{"formula": "orthorhombic CdHg₂S₃ (100) surface", "sg": "Imm2, #44", "case": "4.1 Å slab", "xc": "HSE06", "γ_surf [J/m^2]": 0.20}